Calculated properties

Crystal  Space group  lab value  Functional  Remark  Result
LiAgGa2Si2  P-3m1, #164  -  PBE  -  crystal density 4.805 g/cm3; average nearest-neighbor distance 2.578 angstrom
WTeO6  P21, #4  -  PBEsol  -  crystal density 6.433 g/cm3; a-axis length 3.837 angstrom; lattice constant b 7.391 angstrom; unit cell dimension c 7.417 angstrom; lattice angle β of the conventional cell 90.00 degrees; avg. NN distance at the Te site (6 neighbors) 1.920 angstrom
VWO5  Pmn21, #31  -  PBE  -  crystal density 5.666 g/cm3; average nearest-neighbor distance 1.797 angstrom; a-axis length 3.819 angstrom; lattice constant b 3.944 angstrom; unit cell dimension c 12.25 angstrom; avg. NN distance at the V site (5 neighbors) 1.921 angstrom
hcp In  P63/mmc, #194  In (distorted ccp, I4/mmm): density 7.31 g/cm³  PBEsol  -  crystal density 7.389 g/cm3; average nearest-neighbor distance 3.274 angstrom; a-axis length 3.361 angstrom; unit cell dimension c 5.275 angstrom; avg. NN distance at the In site (12 neighbors) 3.318 angstrom
Cu  -  density 8.93 g/cm³ (cubic, 298 K)  PBE  doubtful  crystal density 8.800 g/cm3
Ru3NiSi4  R3, #146  -  PBEsol  -  crystal density 7.914 g/cm3; average nearest-neighbor distance 2.382 angstrom; a-axis length 6.505 angstrom; unit cell dimension c 8.145 angstrom; avg. NN distance at the Ru site (13 neighbors) 2.657 angstrom
ScGaSnO5  P2/m  -  PBE  -  crystal density 5.023 g/cm3; average nearest-neighbor distance 1.968 angstrom; a-axis length 10.96 angstrom; lattice constant b 3.213 angstrom; unit cell dimension c 11.92 angstrom; lattice angle β of the conventional cell 98.96 degrees
TiCo2Al  P4/mmm, #123  -  PBE  -  crystal density 6.386 g/cm3; average nearest-neighbor distance 2.533 angstrom; a-axis length 2.951 angstrom; unit cell dimension c 5.754 angstrom; avg. NN distance at the Ti site (12 neighbors) 2.659 angstrom